r²SCAN+rVV10 on a learned potential's paths run on rhombohedral CdInPSe (space group No. 160), interstitial cadmium diffusion, ion charge: 2, path: the easiest that leads in all three directions finished: Em (3D) = 1.02 eV
r2SCAN run on orthorhombic titanium selenide (Ti9Se2) (space group No. 55), (100) facet, a half layer of Ti termination above a half layer of Ti, a half layer of Ti, a half layer of Ti and Se finished: direction-averaged surface stress (tensile positive) = 1.1 N/m
r²SCAN with HSE06 band edges run on cubic BeTe (beryllium telluride) (space group No. 216), point defect Te_{i} finished: full width at half maximum of the emission band at 300 K for electron capture at charge +1 = 0.22 eV
r²SCAN with HSE06 band edges run on ZnO (zinc(II) oxide), point defect Mo_{Zn} (remark: further charges may be stable) finished: transition level ε(3+/4+) measured from the VBM = 0.73 eV, transition level ε(3+/4+) measured down from the CBM = 1.80 eV, transition level ε(2+/3+) measured from the VBM = 1.06 eV, transition level ε(2+/3+) measured down from the CBM = 1.46 eV
r2SCAN run on Sc5SeS5 (space group C2/m), (001) surface, ending in half a plane of S over Sc, S and Sc finished: WF = 3.8 eV
HSE06 run on triclinic C2H7GdO8S (space group No. 2) finished: computed band gap of the monolayer = 6.76 eV
r²SCAN+rVV10 with HSE06 band edges run on cubic zinc beryllium telluride (Zn3BeTe4) (space group No. 215), point defect V_{Be}, Δμ at the growth limit of lowest defect ΔHf (remark: further charges may be stable) finished: energy of defect formation with the Fermi level at the gap centre = -0.27 eV
r2SCAN run on tetragonal AGS (101), Ag termination above S, from the bulk band edges finished: ionization potential = 5.8 eV
r²SCAN with HSE06 band edges run on sillimanite (Al2SiO5), point defect F_{O}, Wyckoff position 4c at (0.0, 0.25, 0.52), growth conditions giving the defect its lowest formation energy finished: energy of formation for net charge +1 with the electron chemical potential at the VBM = -2.78 eV, energy of formation for net charge 0 with the electron chemical potential at the VBM = 2.96 eV, energy of formation for net charge -1 with the electron chemical potential at the VBM = 7.82 eV
r2SCAN run on orthorhombic calcium platinum silicide (CaPtSi) (space group No. 62), (100) facet, Ca termination above Si finished: surface energy per unit area = 1.2 J/m²
r2SCAN run on C54 titanium digermanide (space group No. 70), Sr in dilute solid solution (remark: it replaces Ti; with a chemical potential of -1.33 eV for the replaced atom) finished: E_sol relative to the pure solute element = 2.19 eV
HSE06 run on hexagonal potassium gold phosphide (K5AuP2) (space group No. 194), (10-11) facet, K termination above K, K and KP, from the bulk band edges finished: electron affinity χ = 0.7 eV
r2SCAN run on hexagonal intermetallic Mg5Pd2 (space group No. 194), Al in dilute solid solution (remark: it replaces Mg; with a chemical potential of -0.11 eV for the replaced atom) finished: E_sol relative to the pure solute element = -0.81 eV
HSE06 run on wurtzite GaN (space group P63mc), Cd on Ga's site next to Sc on Ga's site finished: pair binding energy (energy released on pairing) for (Cd_{Ga}–Sc_{Ga}) (q = 0) formed from Cd_{Ga} (q = 0) + Sc_{Ga} (q = 0) = 0.04 eV, pair binding energy (energy released on pairing) for (Cd_{Ga}–Sc_{Ga}) (q = -1) formed from Cd_{Ga} (q = -1) + Sc_{Ga} (q = 0) = 0.06 eV
r²SCAN+rVV10 with HSE06 band edges run on tetragonal sodium lithium copper bromide (NaLi2CuBr4) (space group No. 121), point defect Li_{i}, reservoirs: phases into which the host would decompose (remark: further charges may be stable) finished: energy of formation for net charge +1 with the electron chemical potential at the VBM = 0.11 eV
r2SCAN run on CaMgSi2O6 (space group C2/c), (010) surface, ending in Mg over 2 O, from the bulk band edges finished: electron affinity χ = 2.5 eV